beta-Ga2O3 [C2/m], N–vacancy defect pair (N_O–V_O), charge -1, on the O site with 3 Ga at 1.84 to 1.94 Å and the O site with 4 Ga at 1.87 to 2.07 Å, atom: O with 4 Ga at 1.85 to 2.14 Å, 2.7 Å from the defect / PBEsol ΔSCF on r2SCAN geometries (remark: such values missed their lab check) / oxygen 1s core-electron binding energy minus its value at the same site in the defect-free lattice: -0.61 eV / O 1s binding energy minus its site-averaged value in the defect-free lattice: -0.50 eV
insertion reaction Si2H6 + SiH2 → Si3H8 in the gas phase / PBE0-D3(BJ) on a saddle from the learned potential OrbMol-v2 (remark: not checked against measurements; DFT didn't confirm this saddle) / relative electronic energy ΔE of the singlet TS (separated reactants as zero): -89.3 kJ mol⁻¹
amorphous In-Ga-Zn oxide (In:Ga:Zn = 1:3:2), Ga atom (bonded to 4 O; 2.87 Å from the defect) at interstitial H (charge +1; as a hydroxyl; nearest metals Zn at 2.4 Å, In at 2.5 Å, In at 2.8 Å, Ga at 2.9 Å and Zn at 2.9 Å) / r2SCAN meta-GGA (remark: such values missed their lab check; a learned potential made the glass) / quadrupole interaction constant C_Q of the ⁷¹Ga nucleus: 32.9 MHz / electric-field-gradient (EFG) asymmetry η: 0.50
the reaction CH2CHO* + O* → CHCHO* + OH* on Mo(321) / rev-vdW-DF2 (remark: this method missed its lab check) / E_a relative to separately adsorbed reactants: 1.38 eV
gaseous GeMeF, name: fluoro(methyl)germanium / ωB97X-D3(BJ) / Hirshfeld charge on Ge: 0.38 e / Hirshfeld charge on the CH₃ ligand: -0.11 e / Hirshfeld charge on F: -0.27 e
rutile TiO2 supercell (8 formula units) with 1 Ge substituting for Ti, (110) film at +2% biaxial strain, space group Cm, the ideal rutile cell's axes a ≤ b / DFT-LDA (remark: not checked against measurements; functionals disagree on whether it's polar; for one orientation of the dopants; undoped rutile TiO2 comes out much too soft; includes local shifts around the defects) / average Ti polar off-centering along a: 0.016 angstrom / mean Ti polar displacement ⟨u_b⟩: 0.016 angstrom / average c-axis polar displacement of titanium atoms: 0.031 angstrom
α-Al2O3 [R-3c], Ga incorporated on the Al sublattice, neutral, 1e20 defects/cm³ / r2SCAN + T-matrix and Boltzmann transport (remark: this method missed its lab check) / mean phonon relaxation rate due to defect scattering at 2 THz: 0.23 ns⁻¹ / mean phonon relaxation rate due to defect scattering at 3 THz: 1.6 ns⁻¹ / mean phonon relaxation rate due to defect scattering at 4 THz: 8.9 ns⁻¹ / mean phonon relaxation rate due to defect scattering at 6 THz: 170 ns⁻¹ / mean phonon relaxation rate due to defect scattering at 8 THz: 87 ns⁻¹ / mean phonon relaxation rate due to defect scattering at 12 THz: 50 ns⁻¹
the gas-phase reaction P(NEt2)3 → P(NHEt)(NEt2)2 + C2H4 / transition-state theory on PBE0-D3(BJ) (remark: not checked against measurements) / base-10 logarithm of the high-pressure limiting rate constant (in s⁻¹) at 200 °C: -18.1 / base-10 logarithm of the high-pressure limiting rate constant (in s⁻¹) at 300 °C: -12.5 / base-10 logarithm of the high-pressure limiting rate constant (in s⁻¹) at 400 °C: -8.7